[HSE06] CuHg2InSe4 [Cm]: net magnetization = 0.00 μ_B/atom
[r2SCAN] LiMgIrAl [F-43m]: net magnetization = 0.00 μ_B/atom
[revTPSS] Zr2V2C3 [C2/m]: net magnetization = 0.00 μ_B/atom
[r2SCAN] Ca7Ir16NbO48 [C2/m] (remark: the magnetic order is undecided): net magnetization = 0.01 μ_B/atom
[r2SCAN] Er2ZnGe3 [Pnma] (remark: 4f moments left out): net magnetization = 0.00 μ_B/atom
[r2SCAN] Zn8NiTa15N32 [C2]: net magnetization = 0.00 μ_B/atom
[r²SCAN+rVV10] Nd2CuO4-type La2PdO4: net magnetization = 0.00 μ_B/atom
[r²SCANh] CaZn7Ga16Ge8N32 [I-42m]: net magnetization = 0.00 μ_B/atom
[r²SCAN+rVV10] Mg2CdS3 [Cmc2_1]: net magnetization = 0.00 μ_B/atom
[HSEsol] Ca7Sc16SnSe32 [C2/m]: net magnetization = 0.00 μ_B/atom
[r²SCAN0] Ba24Sr7CaO32 [R3m]: net magnetization = 0.00 μ_B/atom
[r2SCAN] TiWTc2 [Fm-3m]: net magnetization = 0.00 μ_B/atom
[r2SCAN] W15Rh48Cu [Fmm2]: net magnetization = 0.00 μ_B/atom
[r2SCAN] YCoGa5 [P4/mmm]: net magnetization = 0.00 μ_B/atom
[r²SCAN+rVV10] Na2CuAs [Cmcm]: net magnetization = 0.00 μ_B/atom
[r²SCAN+rVV10] Mg5In2Se8 [P-3m1]: net magnetization = 0.00 μ_B/atom